We ran vdW-DF-cx on tetragonal CrPd₅Te in P4/mmm (remark: not the ground state) and found that its density of electronic states g(E) within roughly 0.4 eV on either side of the Fermi level is 0.861 states/eV per atom, its spin polarization near EF is 62.78 % and its maximum spin magnetic moment on a single atom is 3.348 μB.